PBEsol gives hexagonal CsPbSiO3F [P-6m2] (remark: doubtful) an electron band mass of 0.85 m_e.